With HSE06, we obtain for iron telluride (FeTe) (space group Cmme, no. 67) a net magnetic moment μ of 0.0 Bohr magnetons per atom.